Q: What does r2SCAN+rVV10 give for the (010) surface of orthorhombic CsPbBr3 (space group Pnma) (ending in half a plane of Pb over Br)?
A: The direction-averaged surface stress (tensile positive) is 0.1 N/m.

Q: What does DFT (r2SCAN) give for the (001) surface of Y5Mg13Cu5 (space group Cmcm) (outermost layer a half layer of Mg, subsurface Mg and Mg)?
A: The direction-averaged surface stress (tensile positive) is 0.2 N/m.

Q: What does r2SCAN+rVV10 give for the (100) surface of HgTe (space group F-43m) (outermost layer a half layer of Hg, subsurface Te)?
A: The direction-averaged surface stress (tensile positive) is 0.4 N/m.

Task: estimate the DFT (r2SCAN) result for the (0001) surface of Zr10Ga6N (space group P-31m) (outermost layer a half layer of Zr, subsurface 3 Ga).
Answer: direction-averaged surface stress (tensile positive) 1.0 N/m

Task: estimate the r2SCAN+rVV10 result for the (100) surface of AmSb (space group Fm-3m) (outermost layer AmSb, subsurface AmSb).
Answer: direction-averaged surface stress (tensile positive) 0.6 N/m

Q: What does DFT (r2SCAN) give for the (101) surface of TbNiGa (space group Pnma) (outermost layer Tb, subsurface TbNi)?
A: The direction-averaged surface stress (tensile positive) is 0.8 N/m.

Q: What does DFT (r2SCAN) give for the (110) surface of CsCl-type LaIn (space group Pm-3m) (ending in LaIn over LaIn)?
A: The direction-averaged surface stress (tensile positive) is 1.9 N/m.

Q: What does DFT (r2SCAN) give for the (10-10) surface of MnRuAs (space group P-62m) (outermost layer Mn, subsurface As)?
A: The direction-averaged surface stress (tensile positive) is 2.7 N/m.

Task: estimate the DFT (r2SCAN) result for the (10-10) surface of Nb4GaC3 (space group P63/mmc) (outermost layer Ga (out of Nb2GaC2), subsurface 2 Nb (out of Nb4C2), 2 C (out of Nb2GaC2), Nb2Ga (out of Nb2GaC2), Nb2C2 (out of Nb4C2), Nb2C2 (out of Nb2GaC2) and Nb2GaC2).
Answer: direction-averaged surface stress (tensile positive) 3.8 N/m

Q: What does DFT (r2SCAN) give for the (110) surface of L12 Pd3Sn (space group Pm-3m) (ending in half a plane of PdSn over 2 Pd)?
A: The direction-averaged surface stress (tensile positive) is 1.5 N/m.

Q: What does DFT (r2SCAN) give for the (001) surface of CuAl (space group Pmma) (outermost layer Cu, subsurface Al)?
A: The direction-averaged surface stress (tensile positive) is 2.1 N/m.

Task: estimate the DFT (r2SCAN) result for the (100) surface of BiCuOSe (space group P4/nmm) (outermost layer BiCuOSe, subsurface BiCuOSe).
Answer: direction-averaged surface stress (tensile positive) -0.1 N/m

Task: estimate the DFT (r2SCAN) result for the (001) surface of U2Mo3Si4 (space group P21/c) (outermost layer a half layer of Mo, subsurface U).
Answer: direction-averaged surface stress (tensile positive) 2.3 N/m

Q: What does DFT (r2SCAN) give for the (10-12) surface of RuO3 (space group P6322) (outermost layer 2 O, subsurface Ru, 2 O and Ru)?
A: The direction-averaged surface stress (tensile positive) is -2.8 N/m.

Task: estimate the r2SCAN+rVV10 result for the (001) surface of In2BiAs (space group I-42d) (outermost layer a half layer of In, subsurface BiAs).
Answer: direction-averaged surface stress (tensile positive) 0.6 N/m

Q: What does DFT (r2SCAN) give for the (011) surface of K3GeO3(NH2) (space group P-1) (ending in H over K)?
A: The direction-averaged surface stress (tensile positive) is 0.6 N/m.

Q: What does DFT (r2SCAN) give for the (20-23) surface of ErZnTl (space group P63/mmc) (outermost layer a half layer of Er, subsurface Zn)?
A: The direction-averaged surface stress (tensile positive) is 0.8 N/m.

Q: What does DFT (r2SCAN) give for the (10-10) surface of Rb2HfF6 (space group P-3m1) (outermost layer Rb, subsurface F)?
A: The direction-averaged surface stress (tensile positive) is 0.1 N/m.

Q: What does DFT (r2SCAN) give for the (20-1) surface of Ca2Fe2Si2C (space group C2/m) (outermost layer Si, subsurface Fe)?
A: The direction-averaged surface stress (tensile positive) is -0.2 N/m.

Task: estimate the DFT (r2SCAN) result for the (10-10) surface of Ti3GaC2 (space group P63/mmc) (outermost layer a half layer of TiGa, subsurface TiC).
Answer: direction-averaged surface stress (tensile positive) 0.4 N/m

Task: estimate the DFT (r2SCAN) result for the (010) surface of Y7Ru2Te2 (space group Imm2) (ending in half a plane of YTe2 over Y).
Answer: direction-averaged surface stress (tensile positive) 0.2 N/m

Q: What does DFT (r2SCAN) give for the (010) surface of HfZrO (space group P21/c) (outermost layer a half layer of O, subsurface HfZr)?
A: The direction-averaged surface stress (tensile positive) is 0.6 N/m.

Task: estimate the DFT (r2SCAN) result for the (100) surface of LaTa3O9 (space group C2/m) (outermost layer a half layer of O, subsurface 2 O and Ta).
Answer: direction-averaged surface stress (tensile positive) 0.1 N/m

Task: estimate the DFT (r2SCAN) result for the (110) surface of VRh (space group Cmmm) (outermost layer Rh, subsurface V).
Answer: direction-averaged surface stress (tensile positive) 0.7 N/m